DFT results

When In8Se3S (space group P3m1) is calculated with PBE+D3(BJ), the volumetric mass density is 6.308 g cm⁻³, the ⟨d_NN⟩ is 2.882 Å, the unit cell dimension a is 3.998 Å, the lattice parameter c is 22.58 Å and the d_avg (In site to first-shell neighbours) is 3.003 Å.
When LiScMn2O4 (space group P4/mmm) is calculated with PBE (remark: not the ground state), the volumetric mass density is 4.419 g cm⁻³, the ⟨d_NN⟩ is 2.019 Å, the unit cell dimension a is 3.771 Å, the lattice parameter c is 5.965 Å and the average of the 4 shortest interatomic distances from the Mn site is 1.890 Å.
When Ba2InTaO6 (space group P4/mmm) is calculated with PBE, the volumetric mass density is 7.468 g cm⁻³, the ⟨d_NN⟩ is 2.200 Å, the unit cell dimension a is 4.163 Å, the lattice parameter c is 8.552 Å and the average of the 6 shortest interatomic distances from the In site is 2.162 Å.
When RhCu (space group Cmmm) is calculated with PBE, the volumetric mass density is 10.23 g cm⁻³, the ⟨d_NN⟩ is 2.590 Å, the unit cell dimension a is 2.704 Å, the unit-cell edge length b is 4.522 Å, the lattice parameter c is 4.418 Å and the average of the 10 shortest interatomic distances from the Rh site is 2.630 Å.
We ran PBE on Mn2AlB2 MAB phase (collinear AFM, moments changing sign from one (100) plane to the next) and found that its volumetric mass density is 5.833 g cm⁻³ and its ⟨d_NN⟩ is 2.006 Å.
When LiPd2Sn2 (space group P4/nmm) is calculated with PBEsol, the volumetric mass density is 7.204 g cm⁻³, the ⟨d_NN⟩ is 2.731 Å, the unit cell dimension a is 4.315 Å, the lattice parameter c is 11.32 Å and the average of the 16 shortest interatomic distances from the Li site is 3.439 Å.
When BaSrZrHfO6 (space group Pmmm) is calculated with LDA, the volumetric mass density is 7.047 g cm⁻³, the ⟨d_NN⟩ is 2.220 Å, the unit cell dimension a is 4.111 Å, the unit-cell edge length b is 5.817 Å, the lattice parameter c is 5.820 Å and the average of the 6 shortest interatomic distances from the Hf site is 2.049 Å.
When ordered Ga0.75Al0.25N (space group P-43m) (under biaxial strain of +0.8% in the (001) plane) is calculated with PBEsol, the volumetric mass density is 5.407 g cm⁻³, the ⟨d_NN⟩ is 1.919 Å, the min. N–1NN distance is 1.900 Å, the longest center-to-vertex distance in the N coordination polyhedron is 1.952 Å and the strain perpendicular to the (001) plane is -0.883 %.
When Ti2CN (space group P-3m1) is calculated with PBE, the volumetric mass density is 5.076 g cm⁻³, the ⟨d_NN⟩ is 2.147 Å, the unit cell dimension a is 2.991 Å, the lattice parameter c is 5.143 Å and the average of the 6 shortest interatomic distances from the Ti site is 2.153 Å.
We ran PBE on CsCl-type NiMn (under biaxial strain of -2% in the (001) plane) and found that its volumetric mass density is 7.574 g cm⁻³, its ⟨d_NN⟩ is 2.531 Å, its min. Mn–1NN distance is 2.531 Å, its longest center-to-vertex distance in the Mn coordination polyhedron is 2.531 Å and its strain perpendicular to the (001) plane is 4.130 %.
We ran rev-vdW-DF2 on PdWTe4 (space group P-3m1) and found that its volumetric mass density is 8.370 g cm⁻³, its ⟨d_NN⟩ is 2.736 Å, its unit cell dimension a is 3.708 Å, its lattice parameter c is 13.34 Å and its average of the 6 shortest interatomic distances from the W site is 2.771 Å.
We ran PBEsol on WNi2Al (space group Fm-3m) and found that its volumetric mass density is 10.87 g cm⁻³, its ⟨d_NN⟩ is 2.535 Å, its unit cell dimension a is 5.854 Å and its average of the 8 shortest interatomic distances from the Ni site is 2.535 Å.